Simulation summary

Crystal  Space group  Case  Functional  Work function φ [eV]
Ti  -  slab model of the (0001) surface, about 9 Å thick, with Ta for the outermost Ti  r2SCAN  5.0
Cd₂SSe(112̄0)  R3̄m, no. 166  5.9 Å film  r2SCAN  5.0